First-principles data

With r2SCAN+U, we obtain for Sr2HgNi2O5 [P-3m1, trigonal] a density of 5.97 g/cm³ and an energy above competing phases of 337 meV/atom. With DD-r2SCANH with spin-orbit coupling, we obtain for SrP4O11 [P1, triclinic] an excess of the least direct gap over the band gap by DD-r2SCANH of 0.22 eV. Calculations on Cs2CuInCl6 [Fm-3m, cubic] with r2SCAN+rVV10 yield a density of 4.18 g/cm³ and a cohesive energy of 3.34 eV/atom. Calculations on NaAuS [P42/ncm, tetragonal] with PBE yield a magnetic moment of 0.0 μB/atom.